At the PBEsol level, a 2D slab of HfS2 shows an E_vac − E_CBM of 5.27 eV.
According to revPBE+D3(BJ), a 2D slab of chloromagnesite (MgCl2) (N = 4 layers) has an E_vac − E_CBM of 2.08 eV.
At the r2SCAN level, Ge2BiSbTe5 (010) (Cm, monoclinic) (12.1 Å thick layer) shows an E_vac − E_CBM of 4.04 eV.
According to PBEsol, Na2CdSnS4 (001) (I-42m, tetragonal) (16.4 Å thick layer) has an E_vac − E_CBM of 5.61 eV.
According to HSEsol, the (010) surface of HfTiO4 (P21/m) (7.3 Å film) (remark: doubtful: the cells may differ in a second way, such as a distortion that only some of them made, so their differences needn't come from the stated change) has an E_vac − E_CBM of 3.53 eV.
According to PBEsol, ordered ZnS0.5Se0.5 (11-20) (P3m1, trigonal) (7.8 Å thick layer) has an E_vac − E_CBM of 3.59 eV.
According to PBE+D3(BJ), a 2D slab of Zn2AsBr (R3m, rhombohedral) (1 monolayer) has an E_vac − E_CBM of 4.05 eV.
At the PBEsol level, Mg3H2Cl4 (100) (I4/mmm, tetragonal) (10.9 Å thick layer) shows an E_vac − E_CBM of 3.27 eV.
As measured, ZnSe (F-43m) has an electron affinity of 4.09 eV (300 K). At the PBEsol level, 2H-ZnSe (10-10) (7.0 Å thick layer) shows an E_vac − E_CBM of 3.98 eV.
At the PBE level, TaNbO5 (010) (P21/m, monoclinic) (7.7 Å thick layer) shows an E_vac − E_CBM of 3.99 eV.
At the LDA level, a 2D slab of α-HgI2 (1 monolayer) shows an E_vac − E_CBM of 4.03 eV.
At the PBE level, the (001) surface of ZnSnO3 (C2/m) (12.0 Å film) shows an E_vac − E_CBM of 6.11 eV.
At the HSE06@PBE level, zinc-blende MgSe (110) (10.5 Å thick layer) shows an E_vac − E_CBM of 3.19 eV.
At the PBE+D3(BJ) level, a 2D slab of ordered InSe0.5S0.5 (P-3m1, trigonal) (N = 2 layers) shows an E_vac − E_CBM of 4.54 eV.
At the LDA level, neutral v(S) (site 3 of 5) in a sheet of ordered Sc2Se0.5S2.5 (periodic cell with 30 atoms) (remark: doubtful) shows an E_vac − E_CBM of 5.29 eV.
At the PBEsol level, Ga2NP (11-20) (P3m1, trigonal) (7.0 Å thick layer) shows an E_vac − E_CBM of 4.24 eV.
According to WC, a (111)-cut slab of SrH2 (≈10 Å thick, H → Cl substitution at the outermost H sites) has an E_vac − E_CBM of 4.31 eV.
According to PBE, CuPt-ordered In0.5Ga0.5Sb (11-20) (4.5 Å thick layer) has an E_vac − E_CBM of 3.82 eV.
According to r2SCAN, LaYO3 (010) (P21/m, monoclinic) (7.5 Å thick layer) has an E_vac − E_CBM of 1.00 eV.
According to PBEsol, the (001) surface of Sc2AlN3 (Immm) (9.2 Å film) has an E_vac − E_CBM of 2.49 eV.
At the PBEsol level, B2NP (11-20) (R3m, rhombohedral) (7.2 Å thick layer) shows an E_vac − E_CBM of 4.92 eV.
According to LDA, the (10-10) surface of wurtzite SiGe (P63mc) (10.2 Å film, hydrogen-capped) has an E_vac − E_CBM of 3.64 eV.
At the vdW-DF-C09 level, KH (110) (Fm-3m, cubic) (15.9 Å thick layer) shows an E_vac − E_CBM of 0.41 eV.
According to PBEsol, MgGeAs2 (010) (Pna21, orthorhombic) (8.4 Å thick layer) has an E_vac − E_CBM of 4.19 eV.